Calculated properties

DFT-r2SCAN run on boron substituted on a Si site at the CSL interface between C54-type TiSi₂(001) and N-terminated wurtzite AlN(0001̄), replacing Si at a distance of 2.9 Å from the interface plane, one solute per 0.79 nm², 4:9 surface-cell ratio, relative rotation 0.1°, AlN under 2.5% and 1.9% strain, lattice constants a < b < c (remark: not checked against measurements; an idealized interface, with no sites tried inside the AlN; it has split into two defects; the solute relaxes over 1 Å off that site) finished: energy change on moving the solute from a substitutional site in bulk TiSi₂ to the segregation site = -1.43 eV
r2SCAN+rVV10 run on Nb_6 on the α-cristobalite SiO₂(101) surface, surface F concentration 4.9 nm⁻², most stable isomer lying flat on the surface (remark: may include a change of the surface itself) finished: shortest Nb-Nb distance in the cluster = 2.17 Å, nearest-neighbour distance to surface F = 2.13 Å, cluster net charge from Bader analysis = 2.07 e, Σm_Hirshfeld over the cluster atoms (spin only) = 0.0 μ_B, cluster–substrate binding energy excluding the relaxation of the detached cluster (positive = bound) = 2.36 eV
r2SCAN+rVV10 run on unpassivated Si(111)-2×2 surface with silicon adatoms, reaction SiH2I2(g) → SiH2I* + I* (dissociative adsorption; SiH2I goes to the Si rest atom and I to the Si adatom) at an adatom and the nearest rest atom (bare Si and bare Si), 1.54 nm² simulation cell finished: product-state bond length of the newly formed Si–Si bond = 2.35 Å, d(I-Si) of the new bond, product = 2.48 Å
transition-state theory on r2SCAN+rVV10 run on single tungsten adatom at the B-type step edge, with its triangular microfacet, on rhenium (0001) (remark: this method missed its lab check on barriers) finished: single-path rate of adatom descent at the step via the hopping mechanism at 25 °C = 1.7e-16 s⁻¹, single-path rate of adatom descent at the step via the hopping mechanism at 100 °C = 8e-11 s⁻¹, single-path rate of adatom descent at the step via the hopping mechanism at 250 °C = 0.00023 s⁻¹, single-path rate of adatom descent at the step via the hopping mechanism at 400 °C = 0.90 s⁻¹
optB88-vdW//rev-vdW-DF2 run on SiH₃SiH₂ on nickel-terminated δ-Ni₂Si(100) (axes b < a < c) with a pre-existing chlorine coverage of 5.7 atoms per nm², periodic surface cell of 1.05 square nanometres (remark: the same calculation in rev-vdW-DF2 missed its lab check on clean surfaces; the layer rearranges into a higher form than its reference, and a lower one may exist; an adsorbate has partly split) finished: E_form using SiH₄ gas and H₂ gas as references = -1.41 eV
rev-vdW-DF2 run on the reaction Ni(tmeda)* → Ni(CH3N(CH2)CH2CH2N(CH3)CH3)* + H* on Al-terminated Ni2Al3(10-11), tmeda: tetramethylethylenediamine (remark: this method missed its lab check) finished: E_a from the adsorbed reactant = 1.39 eV
HSE06 on r2SCAN+rVV10 geometries run on Hf₀.₇₅Zr₀.₂₅O₂:Gd (Pca2₁, 12.5% cation-site substitution, 3.12% of O sites vacant for charge balance), fully relaxed, single Hf₂₁Zr₇Gd₄O₆₂ SQS (remark: not checked against measurements; 4f levels left out) finished: calculated band-gap energy (counting any defect levels) = 5.38 eV
r2SCAN + 3- and 4-phonon and isotope scattering run on GaInZnO₄ (space group No. 160), site disorder neglected (remark: not checked against measurements; the real, disordered material conducts heat much less well) finished: mean inverse phonon lifetime at 0.5 THz and 300 K = 1.7 ns⁻¹, mean inverse phonon lifetime at 1.5 THz and 300 K = 22 ns⁻¹, mean inverse phonon lifetime at 2 THz and 300 K = 37 ns⁻¹, mean inverse phonon lifetime at 3 THz and 300 K = 130 ns⁻¹
RPBE//rev-vdW-DF2 run on Ni(dmap)2 adsorbed on Al-terminated NiAl(100), dmap: 1-dimethylamino-2-propoxide (remark: the same calculation in rev-vdW-DF2 missed its lab check; a bond is so stretched that an adsorbate may be little more than its pieces) finished: adsorption energy E_ads (negative = bound) = -3.58 eV, formation energy relative to Ni(s), CH₄(g), H₂O(g), NH₃(g) and H₂(g) = 9.00 eV
G0W0@ωB97X-D3(BJ)//ωB97X-D3(BJ) run on gaseous IrCp, name: (cyclopentadienyl)iridium (remark: not checked against measurements) finished: ionization energy of occupied level 1, counted from the highest, degenerate levels grouped = 6.5 eV, ionization energy of occupied level 2, counted from the highest, degenerate levels grouped = 6.6 eV, ionization energy of occupied level 3, counted from the highest, degenerate levels grouped = 7.3 eV, ionization energy of occupied level 4, counted from the highest, degenerate levels grouped = 7.6 eV, ionization energy of occupied level 5, counted from the highest, degenerate levels grouped = 7.9 eV, ionization energy of occupied level 6, counted from the highest, degenerate levels grouped = 8.1 eV
r2SCAN on r2SCAN+rVV10 geometries run on hydroxyl-terminated α-Al₂O₃(0001) at a bridging OH coverage of 15.3 nm⁻², surface O atom (bonded to 2 Al, and to Zr of the adsorbate; level with the adsorbate-free surface's top heavy atom; one of 3 alike) beside the adsorbed product of the step O-H* + (O)2ZrCl2* → (O)3ZrCl* + HCl (earlier: ZrCl4 binds at O-H and loses Cl as HCl, then the grafted group loses Cl as HCl to another O-H), at a coverage of 0.73/nm² (remark: the product may have lower forms) finished: Bader charge on O in the ground state = -1.44 e, net Bader charge of the core-ionized oxygen atom, core-hole charge included = -0.86 e, initial-state O 1s CLS range over like atoms (max − min) = 0.13 eV
one-shot HSE06 on r2SCAN+rVV10 orbitals and geometries run on M-phase (P21/c) Hf₀.₅Zr₀.₅O₂ (110) film with 8 layers of metal ions and vacuum on both sides, alternating Hf/Zr layers, coverage of 1 HCl per 38 Å² surface cell on each side (remark: this method missed its lab check; sensitive to the arrangement of H; the k-mesh can miss a band edge) finished: ionisation energy I from bulk E_v at the face with higher E_vac = 8.95 eV, ionisation energy I from bulk E_v at the face with lower E_vac = 8.82 eV
DFT-r2SCAN run on Si_Ge-doped rutile-type GeO₂ (P42/mnm) at 6.25% Ge-site occupancy (2.2×10^21 cm^-3), periodic array of neutral dopants, at the undoped r2SCAN lattice, site symmetry mmm (remark: not checked against measurements) finished: mean Si nearest-neighbour bond length = 1.812 Å, shortest bond length around Si = 1.798 Å, maximum nearest-neighbour distance of Si = 1.841 Å, off-site displacement of the silicon atom = 0.00 Å, mean undoped-host bond length at the substitution site = 1.888 Å
rev-vdW-DF2 run on bare Rh(111) substrate, ordered monolayer of the carboxylic acid C12H25NO2 (R-COOH → RCOO* + ½ H2, R = 11-aminoundecyl), 5.36 × 10¹⁴ molecules/cm², 1 per cell (remark: this kind of calculation missed its lab check; such changes were mostly too negative) finished: work function shift ΔΦ on coating = -2.16 eV
DFT-PBEsol run on perovskite SrHfO3 with 1 C for Hf in 8 formula units, stress-free, space group P1, pseudocubic axes a ≤ b ≤ c (remark: the same calculation in PBEsol on the r2SCAN+rVV10 structure missed its lab check) finished: clamped-ion permittivity ε_∞,a = 4.18, relative permittivity at optical frequencies for E ∥ b = 4.19, electronic (ion-clamped) permittivity along c = 4.23
r2SCAN with half a core hole run on amorphous indium gallium oxide with an atomic In:Ga ratio of 2:1, O atom (of a hydroxyl; neighbours Ga at 1.91 Å (which has 5 O), Ga at 2.08 Å (5 O), In at 2.52 Å (6 O); H at 0.978 Å; 0.98 Å from the defect) at interstitial H (charge +1; as a hydroxyl; nearest metals Ga at 2.4 Å, In at 2.4 Å, Ga at 2.6 Å, Ga at 2.6 Å and In at 2.8 Å), broadening of 1 eV, energy axis shifted so the ZnO peak matches experiment (remark: not checked against measurements; a learned potential made the glass; includes a lasting rearrangement of the glass) finished: O K-edge absorption intensity at the top of peak 1 of 2 (as a cross section) = 1.01 Mb, cross section at the 2nd of 2 maxima in the O K-edge NEXAFS = 1.43 Mb